Calculated properties

CaMgTe<sub>2</sub> (space group R-3m, #166) / r2SCAN+rVV10 / hydrogenic donor binding energy: 34.7 meV / effective donor Bohr radius a<sub>D</sub>: 13.4 Å / static dielectric constant for point-charge screening: 15.0
Sr<sub>2</sub>TiGeO<sub>6</sub> (space group P4/mmm, #123) / LDA / hydrogenic donor binding energy: 1.26 meV / effective donor Bohr radius a<sub>D</sub>: 79.9 Å / static dielectric constant for point-charge screening: 73.1
KHg<sub>4</sub>Ga<sub>5</sub>Se<sub>6</sub>S<sub>6</sub> (space group P1, #1) / r2SCAN / hydrogenic donor binding energy: 15.03 meV / effective donor Bohr radius a<sub>D</sub>: 34.2 Å / static dielectric constant for point-charge screening: 14.0
Zn<sub>5</sub>In<sub>4</sub>As<sub>4</sub>Te<sub>5</sub> (space group Imm2, #44) / r2SCAN+rVV10 / hydrogenic donor binding energy: 6.0 meV / effective donor Bohr radius a<sub>D</sub>: 96.4 Å / static dielectric constant for point-charge screening: 12.4
ZnInGaON2 (space group Cc) / r2SCAN / hydrogenic donor binding energy: 14.8 meV / effective donor Bohr radius a<sub>D</sub>: 43.1 Å / static dielectric constant for point-charge screening: 11.3
Ca<sub>3</sub>GeSe<sub>3</sub>S (space group I-4, #82) / r2SCAN+rVV10 / hydrogenic donor binding energy: 39.9 meV / effective donor Bohr radius a<sub>D</sub>: 12.4 Å / static dielectric constant for point-charge screening: 14.4
HgAl<sub>2</sub>S<sub>4</sub> (space group Fd-3m, #227) / r2SCAN+rVV10 / hydrogenic donor binding energy: 14.0 meV / effective donor Bohr radius a<sub>D</sub>: 39.5 Å / static dielectric constant for point-charge screening: 13.0
chalcopyrite BeSnP<sub>2</sub> / r2SCAN / hydrogenic donor binding energy: 44.7 meV / effective donor Bohr radius a<sub>D</sub>: 13.1 Å / static dielectric constant for point-charge screening: 11.7